Simulation summary

Q: What does HSE06 on r²SCAN geometries give for an O atom (bonded to 2 In, 1 Ga and 1 Zn; 2.91 Å from the defect) at an O vacancy (charge +2; the missing O was bonded to 3 In and 1 Ga; nearest metals In at 2.4 Å, In at 2.6 Å, Ga at 2.7 Å, In at 3.0 Å and Zn at 3.6 Å) in low-density non-crystalline InGaZnO4 (mass density 4.75 g/cm³) (remark: such values missed their lab check; a learned potential made the glass; the structure isn't a minimum in HSE06; includes a lasting rearrangement of the glass)?
A: The ¹⁷O QCC (C_Q) is 1.28 MHz.

Q: What does HSE06 on r²SCAN geometries give for an O atom (bonded to 1 In, 1 Ga and 2 Zn; 3.72 Å from the defect) at interstitial H (charge -1; as a hydroxyl; nearest metals Ga at 2.5 Å, In at 2.8 Å, Zn at 2.8 Å, Zn at 3.2 Å and Ga at 3.3 Å) in amorphous indium gallium zinc oxide with an atomic ratio of In:Ga:Zn = 3:1:2 (remark: such values missed their lab check; a learned potential made the glass; it may ionize in a larger cell; metals trap two of the electrons, and in HSE06 such forms are almost never as stable as charge +1; the sign means little, as η is near 1)?
A: The ¹⁷O QCC (C_Q) is -1.91 MHz.